{"formula": "low-cristobalite SiO₂(101) (single-silanol coverage: 4.9 nm⁻²)", "case": "band of the O-H stretch of OH bonded to Ir and Si (one mode per cell) at the reacting site after the step O-H* + Ir(EtCp)(cod) → O-Ir(cod)* + EtCpH (cod = 1,5-cyclooctadiene), 1.6 nm² cell", "xc": "r2SCAN+rVV10", "remark": "such values missed their lab check in r2SCAN+rVV10; the product may have lower forms", "wave number (harmonic) [cm^-1]": 3739, "Morse estimate of the anharmonic vibrational wave number [cm^-1]": 3547, "ω_harm (D in place of H) [cm^-1]": 2721}
{"formula": "sphalerite (zinc(II) sulfide)", "case": "interstitial hydrogen atom next to an interstitial hydrogen atom, charge 0, D2d symmetry, local vibrational mode: the highest of 4, mainly a stretch of H-H", "xc": "PBEsol at r2SCAN's lattice", "harmonic vibrational frequency (64-site supercell, single k-point) [cm^-1]": 3955}
{"formula": "Ir(111), with a quarter layer of O in fcc hollows (2×2)", "case": "band of the bend of CH bonded to two C and Ir (mixed with the C-C stretch of CH bonded to two C and Ir; the 5th highest in wavenumber of 6 such; 4 modes per cell) at the reacting site after the step RuCp2 → Ru(C5H5)* + C5H5*, 1.0 nm² cell", "xc": "r2SCAN+rVV10", "remark": "such values missed their lab check in r2SCAN+rVV10; the product may have lower forms", "harmonic vibrational frequency (intensity-weighted average) [cm^-1]": 953, "ω_harm (D in place of H) [cm^-1]": 755}
{"formula": "Si(001)-2×1 surface without adsorbates", "case": "band of the antisymmetric Si-C stretch of C bonded to four Si (the higher in wavenumber of 2 such; one mode per cell) at the reacting site after the step Si2H6(g) → Si2H5* + H* (at the two atoms of one dimer (bare Si and bare C)), 2.4 nm² cell", "xc": "r2SCAN+rVV10", "remark": "the product may have lower forms; less sure, as it couples to atoms that were held", "wave number (harmonic) [cm^-1]": 636}
{"formula": "β-Si₃N₄(101̄0) functionalized with NH₂ at 4.5/nm² and NH at 4.5/nm²", "case": "band of the Si-N stretch of NH2 bonded to Si (2 modes per cell) at the reacting site after the step N-H* + Hf(NMe2)4 → N-Hf(NMe2)3* + HNMe2, 1.3 nm² cell", "xc": "PBEsol", "remark": "such values missed their lab check in r2SCAN+rVV10; the product may have lower forms", "harmonic vibrational frequency (intensity-weighted average) [cm^-1]": 798}
{"formula": "GaN(10-10), with one NH2 on each top Ga and one H on each top N", "case": "band of the rock of NH2 bonded to Ga (one mode per cell) at the reacting site after the step N-H* + SiMe3(NMe2) → N-SiMe3* + HNMe2, 1.0 nm² cell", "xc": "PBEsol", "remark": "another conformer than in r2SCAN+rVV10; the product may have lower forms", "wave number (harmonic) [cm^-1]": 867}
{"formula": "cubic indium monophosphide", "sg": "F4̄3m, cubic", "case": "beryllium dopant on an indium site next to a phosphorus-on-indium antisite defect, charge -1, Cs symmetry, local vibrational mode: the 7th highest of 13 found about its light atoms, mostly of atoms other than the defect's Be and P, in a phonon gap", "xc": "r²SCAN", "remark": "its lab check passed, but had no case like this; further local modes may be missing; the cell may be too small", "wave number within the harmonic approximation [cm^-1]": 265}
{"formula": "o-hafnium dioxide", "sg": "Pca2₁, orthorhombic", "case": "scandium dopant on a hafnium site next to a silicon dopant on a hafnium site, charge -1, C1 symmetry, local vibrational mode: the 2nd highest of 2, mainly a stretch of O-Si", "xc": "HSE06 at r2SCAN's lattice", "remark": "its lab check passed, but had no case like this; the structure may be metastable in r2SCAN; may lie within the host's longitudinal optical band", "wave number within the harmonic approximation [cm^-1]": 840}
{"formula": "hydroxylated anatase TiO₂(001) at a terminal-OH coverage of 4.7 per square nanometre", "case": "band of the O-H stretch of OH bonded to Ti (one mode per cell), 1.3 nm² cell", "xc": "PBEsol", "remark": "such values missed their lab check in r2SCAN+rVV10; the real surface's full reconstruction is left out", "wave number (harmonic) [cm^-1]": 3707}
{"formula": "hydroxylated α-Al₂O₃(0001) (15.3 bridging OH/nm²)", "case": "band of the rock of CH3 bonded to O (4 modes per cell) at the reacting site after the step O-H* + SiPh(OMe)3 → O-SiPh(OMe)2* + MeOH, 1.4 nm² cell", "xc": "r2SCAN+rVV10", "remark": "such values missed their lab check in r2SCAN+rVV10; the product may have lower forms", "harmonic vibrational frequency (intensity-weighted average) [cm^-1]": 1201, "ω_harm (D in place of H) [cm^-1]": 927}
{"formula": "H-covered In₀.₅Ga₀.₅P(001) (2×2)", "case": "gain peak (mostly the antisymmetric C-H stretch of CH3 bonded to Zn) in the infrared difference spectrum (after less before, reacting groups only, field normal to the surface, 20 cm-1 line width) of the step Zn(CH3)2(g) + H* → ZnCH3* + CH4(g) (at a surface P atom; with one H on each dimer), 1.3 nm² cell", "xc": "r2SCAN+rVV10", "remark": "the product may have lower forms", "wave number (harmonic) [cm^-1]": 3113}
{"formula": "a-InGaZnO₄ terminated by OH at an areal density of 6.9 nm⁻²", "case": "band of the In-O stretch of OH bonded to In and Zn (mixed with the Al-O stretch of O bonded to Al, Ga and In; Ga-O stretch of O bonded to Al, Ga and In; 2 modes per cell) at the reacting site after the step O-H* + O-AlMe2* → (O)2AlMe* + CH4 (earlier: AlMe3 monomer binds at O-H and loses Me as CH4), 1.2 nm² cell", "xc": "r2SCAN+rVV10", "remark": "such values missed their lab check in r2SCAN+rVV10; one small patch, and a learned potential made the glass; noisy force constants; the product may have lower forms", "harmonic vibrational frequency (intensity-weighted average) [cm^-1]": 472, "ω_harm (D in place of H) [cm^-1]": 470}
{"formula": "bare Cu(110)", "case": "gain peak (mostly the umbrella of CH3 bonded to N) in the infrared difference spectrum (after less before, reacting groups only, field normal to the surface, 20 cm-1 line width) of the step SiMe3(NMe2) → SiMe3* + NMe2*, 1.1 nm² cell", "xc": "r2SCAN+rVV10", "remark": "such values missed their lab check in r2SCAN+rVV10; the product may have lower forms", "wave number (harmonic) [cm^-1]": 1425}
{"formula": "clean Ru(0001)", "case": "band of the antisymmetric N-H stretch of NH2 bonded to two Ru (one mode per cell) at the reacting site before the step NH2* → NH* + H* (earlier: NH2 is adsorbed alone), 1.0 nm² cell", "xc": "PBEsol", "remark": "such values missed their lab check in r2SCAN+rVV10", "wave number (harmonic) [cm^-1]": 3408}
{"formula": "2H-tungsten(IV) sulfide", "sg": "P6₃/mmc, hexagonal", "case": "carbon dopant on a sulfur site next to a carbon dopant on a sulfur site, 2H polytype, at the measured lattice, charge -1, D3h symmetry, local vibrational mode: the 3rd highest of 5, shared by the defect's C and C", "xc": "PBEsol", "wave number within the harmonic approximation [cm^-1]": 683}
{"formula": "hexagonal La2O3", "sg": "P-3m1", "case": "interstitial H, charge -1, D3d symmetry, local vibrational mode: the highest of 3, 2-fold degenerate", "xc": "r²SCAN", "wave number within the harmonic approximation [cm^-1]": 989, "harmonic vibrational frequency (70-site supercell, single k-point) [cm^-1]": 997, "harmonic frequency with the defect's H replaced by D [cm^-1]": 723}